Computed values

Task: estimate the HSEsol result for the (001) surface of Co4GaSe8 (F-43m) (15.0 Å film).
Answer: density of states within about 0.2 eV of the Fermi level 0.280 states/eV per atom